r2SCAN+rVV10 shifted to the HSE06 gap predicts that SnInScCl6 (P312) has an optical absorption edge at 1 μm⁻¹ (direct transitions only) of 3.72 eV, a theoretical absorption onset energy minus bandgap of 0.15 eV, an optical absorption edge at 10 μm⁻¹ (direct transitions only) of 3.78 eV, an optical absorption coefficient for vertical transitions at a wavelength of 589 nm of 0.00 per μm and a limiting efficiency of a 0.5-micrometre-thick solar cell based on the direct absorption spectrum of 0.5 %.